When C7NbTa6 (#71) ((010) plane strained biaxially by +2%) is calculated with DFT (LDA), the density of electronic states g(E) within roughly 0.4 eV on either side of the Fermi level is 0.340 states/eV per atom.